Calculated properties

At the r2SCAN with half a core hole level, an O atom (of a hydroxyl; neighbours Ga at 1.86 Å (which has 5 O), In at 2.11 Å (6 O); H at 1.015 Å; 1.01 Å from the defect) at interstitial H (charge +1; as a hydroxyl; nearest metals Ga at 2.3 Å, In at 2.7 Å, In at 2.7 Å, In at 2.9 Å and In at 2.9 Å) in amorphous In-Ga-Zn oxide (In:Ga:Zn = 3:1:2) (remark: such values missed their lab check; a learned potential made the glass; includes a lasting rearrangement of the glass) shows an O K-edge XAS onset shift vs. the same atom in the defect-free structure of 1.40 eV and an O K-edge XAS centroid shift vs. the same atom in the defect-free structure of 1.92 eV.
According to r2SCAN with half a core hole, an O atom (of a hydroxyl; neighbours In at 2.16 Å (which has 6 O), In at 2.25 Å (5 O); H at 0.981 Å; 0.98 Å from the defect) at interstitial H (charge +1; as a hydroxyl; nearest metals In at 2.6 Å, In at 2.6 Å, In at 2.6 Å, In at 2.8 Å and In at 3.4 Å) in a-InZnO (In:Zn = 5:1) (remark: such values missed their lab check; a learned potential made the glass) has an O K-edge XAS onset shift vs. the same atom in the defect-free structure of 2.31 eV and an O K-edge XAS centroid shift vs. the same atom in the defect-free structure of 1.94 eV.
According to r2SCAN with a full core hole, an O atom (neighbours Ga at 1.91 Å (which has 4 O), Ga at 2.12 Å (4 O), In at 2.15 Å (5 O), In at 2.57 Å (6 O); 2.4 Å from the defect) at an O vacancy (charge 0; the missing O was bonded to 2 In and 2 Ga; nearest metals In at 1.9 Å, Ga at 1.9 Å, Ga at 2.4 Å, In at 2.4 Å and In at 3.6 Å) in amorphous In-Ga-Zn oxide (In:Ga:Zn = 2:3:1) (remark: such values missed their lab check; a learned potential made the glass) has an O K-edge XAS onset shift vs. the same atom in the defect-free structure of -0.39 eV and an O K-edge XAS centroid shift vs. the same atom in the defect-free structure of -0.44 eV.
At the r2SCAN with half a core hole level, an O atom (neighbours Ga at 1.89 Å (which has 4 O), In at 2.25 Å (5 O), In at 2.29 Å (5 O), In at 2.36 Å (5 O); 2.66 Å from the defect) at an O vacancy (charge +2; the missing O was bonded to 1 In, 1 Ga and 1 Zn; nearest metals In at 2.2 Å, Zn at 2.7 Å, Ga at 2.8 Å, Zn at 3.0 Å and Zn at 3.2 Å) in amorphous InGaZnO4 with a low mass density of 5.24 g cm⁻³ (remark: such values missed their lab check; a learned potential made the glass) shows an O K-edge XAS onset shift vs. the same atom in the defect-free structure of -0.26 eV and an O K-edge XAS centroid shift vs. the same atom in the defect-free structure of -0.16 eV.
According to r2SCAN with half a core hole, an O atom (neighbours Zn at 1.92 Å (which has 4 O), Ga at 2.07 Å (5 O), Zn at 2.24 Å (5 O), In at 2.30 Å (5 O), In at 2.34 Å (5 O); 2.88 Å from the defect) at an O vacancy (charge +2; the missing O was bonded to 3 In and 1 Zn; nearest metals In at 2.3 Å, In at 2.3 Å, In at 2.4 Å, Zn at 2.8 Å and Zn at 3.3 Å) in amorphous oxide with a metal composition of In:Ga:Zn = 2:1:3 (remark: such values missed their lab check; a learned potential made the glass) has an O K-edge XAS onset shift vs. the same atom in the defect-free structure of -0.01 eV and an O K-edge XAS centroid shift vs. the same atom in the defect-free structure of 0.14 eV.
According to r2SCAN with a full core hole, an O atom (of a hydroxyl; neighbours In at 2.10 Å (which has 6 O), Zn at 2.11 Å (4 O), Zn at 2.43 Å (5 O); H at 0.968 Å; 0.97 Å from the defect) at interstitial H (charge +1; as a hydroxyl; nearest metals Zn at 2.5 Å, In at 2.6 Å, Zn at 2.6 Å, Zn at 2.6 Å and In at 3.0 Å) in amorphous In-Zn oxide (In:Zn = 1:2) (remark: such values missed their lab check; a learned potential made the glass; includes a lasting rearrangement of the glass) has an O K-edge XAS onset shift vs. the same atom in the defect-free structure of 1.79 eV and an O K-edge XAS centroid shift vs. the same atom in the defect-free structure of 0.61 eV.
At the LAK with a full core hole on r2SCAN geometries level, a hydroxyl's O at interstitial H (charge +1) in a-GaZnO (Ga:Zn = 1:5) (remark: such values missed their lab check; a learned potential made the glass; some sites include a lasting rearrangement of the glass) shows a chemical shift of the O K-edge NEXAFS onset from the same atom's defect-free value, mean across 28 sites of 1.74 eV, an O K-edge XANES onset shift vs. the same atom without the defect (min of 28 sites) of 0.79 eV, a shift in the O K-edge onset energy relative to the same atom in the defect-free structure, highest value among 28 sites of 2.23 eV, a spread (1 s.d.) of the X-ray absorption onset shift at the oxygen K edge among 28 sites of 0.33 eV, an O K-edge onset shift relative to the same atom without the defect, averaged over the 5 sites bonded to 1 Ga and 2 Zn of 1.51 eV and a mean O K-edge threshold shift with respect to the defect-free structure at the same site, 19 sites bonded to 3 Zn of 1.77 eV.
At the r2SCAN with half a core hole level, the O atom (of those within 4 Å) whose 1s level changes most at an O vacancy (charge 0) in amorphous In-Ga oxide (In:Ga = 1:5) (remark: such values missed their lab check; a learned potential made the glass; some sites include a lasting rearrangement of the glass) shows a mean O K-edge threshold shift with respect to the defect-free structure at the same site, 4 sites bonded to 2 Ga of -0.97 eV, a mean O K-edge threshold shift with respect to the defect-free structure at the same site, 15 sites bonded to 3 Ga of -0.42 eV, an O K-edge onset shift relative to the same atom without the defect, averaged over the 11 sites bonded to 1 In and 2 Ga of -0.37 eV, an O K-edge XAS center-of-mass shift vs. the same atom with no defect (avg. of 32 sites) of -0.10 eV, a minimum signed shift among 32 sites of the O K-edge NEXAFS centroid from that of the same atom in the defect-free cell of -0.70 eV and a first-moment (centroid) shift ΔE of the O K-edge absorption versus the same atom in the defect-free host, highest of 32 sites of 0.50 eV.
According to r2SCAN with a full core hole, an O atom (of a hydroxyl; neighbours Ga at 1.88 Å (which has 4 O), Ga at 1.96 Å (5 O); H at 0.982 Å; 0.98 Å from the defect) at interstitial H (charge +1; as a hydroxyl; nearest metals Ga at 2.5 Å, Ga at 2.5 Å, Ga at 2.7 Å, Ga at 2.9 Å and Ga at 3.1 Å) in amorphous Ga2O3 (remark: such values missed their lab check; a learned potential made the glass) has an O K-edge XAS onset shift vs. the same atom in the defect-free structure of 1.67 eV and an O K-edge XAS centroid shift vs. the same atom in the defect-free structure of 0.93 eV.